Calculated properties

* Ag2Zr(SeO3)2F2 (space group Cmce), Nb on Zr's site, in equilibrium with the phases into which the crystal would decompose: r²SCAN with HSE06 band edges (remark: further charges may be stable) formation energy at the VBM for charge state +1 -0.62 eV, formation energy at the VBM for charge state 0 1.70 eV, formation energy at the VBM for charge state -1 3.99 eV
* Li3Zn2SbO6 (space group C2/m), W on Sb's site, in the growth that favours it most: r²SCAN with HSE06 band edges formation energy at the VBM for charge state +1 -1.60 eV, formation energy at the VBM for charge state 0 2.04 eV, formation energy at the VBM for charge state -1 6.35 eV
* In2Ti2O7 (space group C2/m), Ti vacancy, in the growth that favours it most: r²SCAN with HSE06 band edges (remark: further charges may be stable) formation energy at the VBM for charge state +4 -0.04 eV
* CuNbO3 (space group P21/c, #14), Ti incorporated on the Nb sublattice, in the growth that favours it most: r²SCAN with HSE06 band edges (remark: further charges may be stable) formation energy at the VBM for charge state 0 0.10 eV, formation energy at the VBM for charge state -1 1.04 eV
* monoclinic BaBiO3 (space group C2/m, #12), F incorporated on the O sublattice, site 8j at 0.04 0.26 0.3, in the growth that favours it most: r²SCAN with HSE06 band edges (remark: further charges may be stable) formation energy at the VBM for charge state +1 0.35 eV
* Rb2NaAl6F21 (space group C2, #5), Rb-on-Na antisite defect, in the growth that favours it most: r²SCAN with HSE06 band edges (remark: By its imaginary polar vibration the perfect crystal would distort at 0 K, and these numbers are for the undistorted form) formation energy at the VBM for charge state +1 -1.43 eV, formation energy at the VBM for charge state 0 0.72 eV
* tetragonal BaWO4, Cl incorporated on the O sublattice, in the growth that favours it most: r²SCAN with HSE06 band edges formation energy at the VBM for charge state +1 -2.02 eV
* La3GaO6 (space group Cmc21, #36), Ga-on-La antisite defect, site 8b at 0.19 0.39 0.04, in the growth that favours it most: r²SCAN with HSE06 band edges (remark: further charges may be stable) formation energy at the VBM for charge state +1 0.81 eV
* CaZnOS (space group P63mc, #186), vanadium incorporated on the Zn sublattice, in the growth that favours it most: r²SCAN with HSE06 band edges (remark: further charges may be stable) formation energy at the VBM for charge state +3 -1.48 eV, formation energy at the VBM for charge state +2 -1.40 eV
* ZrO2 (space group Pca21), B on Zr's site, in the growth that favours it most: r²SCAN with HSE06 band edges formation energy at the VBM for charge state +3 0.45 eV, formation energy at the VBM for charge state +2 0.97 eV
* BaSrO2 (space group R-3m, #166), Fe incorporated on the Sr sublattice, in the growth that favours it most: r²SCAN with HSE06 band edges formation energy at the VBM for charge state +4 -3.11 eV, formation energy at the VBM for charge state +3 -2.91 eV, formation energy at the VBM for charge state +2 -2.33 eV, formation energy at the VBM for charge state +1 -0.90 eV
* GaN, K interstitial, in the growth that favours it most: r²SCAN with HSE06 band edges formation energy at the VBM for charge state +1 5.96 eV, formation energy at the VBM for charge state 0 9.13 eV